monoclinic zirconia, Nb_Zr–Si_Zr, charge 0, spin 1/2, about C1 symmetry, nucleus: O with 1 Nb at 2.00 Å and 2 Zr at 2.11 to 2.19 Å, 2.0 Å from the atom with the most spin / HSE / a_iso(¹⁷O): 3.54 MHz / anisotropic part b of the ¹⁷O hyperfine interaction (A∥ = a_iso + 2b): -4.53 MHz / ¹⁷O NQCC: -1.63 MHz / nuclear quadrupole coupling asymmetry η: 0.08 / net spin within the atom's Voronoi cell: 0.034 electrons / p-projected spin magnetization within the atom's PAW sphere: 0.006 electrons
corundum (alumina), Ga_Al–V_O, charge -1, spin 1/2, about C1 symmetry, nucleus: O with 4 Al at 1.85 to 2.01 Å, 2.95 Å from the atom with the most spin / HSE / a_iso(¹⁷O): -37.8 MHz / anisotropic part b of the ¹⁷O hyperfine interaction (A∥ = a_iso + 2b): -3.89 MHz / ¹⁷O NQCC: 2.44 MHz / nuclear quadrupole coupling asymmetry η: 0.60 / net spin within the atom's Voronoi cell: 0.033 electrons / integrated s spin density inside the atomic PAW sphere: 0.004 electrons
monoclinic hafnium oxide (No. 14), Rh_Hf, charge -2, spin 1/2, about C1 symmetry, nucleus: O with 3 Hf at 2.07 to 2.12 Å, 2.81 Å from the atom with the most spin / PBEsol on HSE06 geometries / a_iso(¹⁷O): -4.22 MHz / anisotropic part b of the ¹⁷O hyperfine interaction (A∥ = a_iso + 2b): -1.19 MHz / ¹⁷O NQCC: 1.98 MHz / net spin within the atom's Voronoi cell: 0.007 electrons
monoclinic gallium oxide, Ca_Ga–In_Ga, charge 0, spin 1/2, on the Ga site with 6 O at a mean 2.00 Å and the Ga site with 6 O at a mean 2.00 Å, about C1 symmetry, nucleus: O with 2 Ga at 1.90 to 2.06 Å and 1 Ca at 2.32 Å, with the most spin / DD-PBE0 on HSE06 geometries / a_iso(¹⁷O): -56.2 MHz / anisotropic part b of the ¹⁷O hyperfine interaction (A∥ = a_iso + 2b): -128 MHz / ¹⁷O NQCC: -14.4 MHz / net spin within the atom's Voronoi cell: 0.863 electrons